First-principles data

*CHCCHCCH + *O → *CHCCHCC + *OH on Ru(0001) | RPBE//rev-vdW-DF2 (remark: not checked against measurements) | energy of reaction with all species adsorbed separately 0.78 eV
ScCl₃* + AlI₂* → AlClI₂* + ScCl₂* step on the (111) surface of Al₃Sc with mixed Al/Sc termination | r²SCAN+rVV10//rev-vdW-DF2 (remark: this method puts whole depositions too far uphill) | energy of reaction with all species adsorbed separately 0.66 eV
amorphous HfO2 with 6.7 OH per nm², reaction O-H* + Ta(NMe2)5 → O-Ta(NMe2)4* + HNMe2 (Ta(NMe2)5 = pentakis(dimethylamido)tantalum), 1.19 nm² cell | r²SCAN+rVV10 (remark: not checked against measurements; one patch of a glass that a learned potential made) | reaction energy from the separated reactants to the adsorbed products -1.61 eV | ΔE, separated reactants → separated products -0.77 eV | annealed-surface reaction energy, separated reactants to separated products -1.54 eV | by-product desorption energy 0.84 eV
the reaction SiF3* → SiF2* + F* on Si-terminated NiSi2(111) | RPBE//rev-vdW-DF2 (remark: not checked against measurements) | energy of reaction with all species adsorbed separately 0.35 eV
bare tungsten(110), reaction C4H7O* + H2 → butanal + H* at a full inhibitor layer of butanal (bound by butanal → C4H7O* + ½ H2; 4.0 per nm²), supercell area of 1.48 nm² | rev-vdW-DF2//r²SCAN+rVV10 (remark: r2SCAN+rVV10 missed its lab check on layers' densities and losses) | reaction energy from the separated reactants to the adsorbed products -0.84 eV | ΔE, separated reactants → separated products 1.34 eV | annealed-surface reaction energy, separated reactants to separated products 1.12 eV | by-product desorption energy 2.17 eV
surface step Si₃H₈* + Br* ⟶ SiH₃SiH₂SiH₂* + HBr* on C54-type TiSi₂(111) terminated by Si | r²SCAN+rVV10//rev-vdW-DF2 (remark: not checked against measurements) | energy of reaction with all species adsorbed separately 0.80 eV
elementary step cyclo[CH₂CH₂CHCHCH]* → CpH* + H* over Pt(111) | rev-vdW-DF2 (remark: not checked against measurements) | energy of reaction with all species adsorbed separately -0.23 eV
H-passivated 4H-SiC(0001) with one H atom per top-layer Si, reaction Si-H* + MoOCl4 → Si-(MoOCl4·H)*, supercell area of 0.98 nm² | r²SCAN+rVV10 (remark: not checked against measurements; on the hexagonally stacked one of this polytype's two terraces) | reaction energy from the separated reactants to the adsorbed products -0.38 eV
a-Al₂O₃ slab with 7.2 surface OH per nm², reaction O-H* + Ru(tmm)(CO)3 → O-Ru(CO)3(tmm·H)* (Ru(tmm)(CO)3 = tricarbonyl(trimethylenemethane)ruthenium) at a full inhibitor layer of acetylacetone (enol) (bound by Hacac + OH* → C5H7O2* + H2O; 3.6 per nm²), supercell area of 1.11 nm² | rev-vdW-DF2//r²SCAN+rVV10 (remark: not checked against measurements; a surface atom is drawn up, over an unknown barrier; one patch of a glass that a learned potential made; the slab has a lower form) | reaction energy from the separated reactants to the adsorbed products 1.67 eV
bare (110) face of NiAl, reaction H2 → H* + H*, supercell area of 0.92 nm² | optB88-vdW//r²SCAN+rVV10 (remark: not checked against measurements) | energy of the adsorbed products relative to the separated reactants, with surface annealing -0.46 eV
methylated amorphous SiO2 (a model of SiOCH), with 2.8 Si-CH3 and 1.4 OH per nm², reaction O-H* + Ru(EtCp)(dmpd) → O-Ru(dmpd)* + EtCpH (Ru(EtCp)(dmpd) = (2,4-dimethylpentadienyl)(ethylcyclopentadienyl)ruthenium), 1.45 nm² cell | rev-vdW-DF2//r²SCAN+rVV10 (remark: not checked against measurements; one patch of a glass that a learned potential made; the slab may have a lower form) | reaction energy from the separated reactants to the adsorbed products 0.31 eV | ΔE, separated reactants → separated products 1.82 eV | by-product desorption energy 1.52 eV
otherwise clean GaAs(111)A-2×2, reaction H* + H* → H2(g) (recombinative desorption) at two bonded surface atoms (Ga-H and As-H), surface supercell of 1.66 nm² | ωB97M-V//r²SCAN+rVV10 (remark: not checked against measurements) | net reaction energy to the desorbed, separated products -0.07 eV | reaction energy with products still adsorbed -0.14 eV | product desorption energy 0.07 eV
Mo(NH₂)I₄* + H* → Mo(NH₂)I₃* + HI* on the Mo/N-terminated β-Mo₂N(001) surface | r²SCAN+rVV10//rev-vdW-DF2 (remark: this method puts whole depositions too far uphill; the program warned about an electronic state; close to its periodic image, so may depend on the cell's size) | energy of reaction with all species adsorbed separately 1.08 eV
C₂H₅(ads) → CH₃(ads) + CH₂(ads) on Rh(111) | r²SCAN+rVV10//rev-vdW-DF2 (remark: not checked against measurements; the slab's lower magnetic state isn't used) | energy of reaction with all species adsorbed separately -0.12 eV
the reaction Ni(CH2CHCH)* → Ni* + CH2CHCH* on Ni-terminated δ-Ni2Si(100) (axes b < a < c) | r²SCAN+rVV10//rev-vdW-DF2 (remark: this method puts whole depositions too far uphill) | energy of reaction with all species adsorbed separately 0.24 eV
dissociation of adsorbed MoF₆ into MoF₅* and F* on Si-terminated t-MoSi₂(112) (tetragonal) | rev-vdW-DF2 (remark: this method puts whole depositions too far uphill) | energy of reaction with all species adsorbed separately -1.19 eV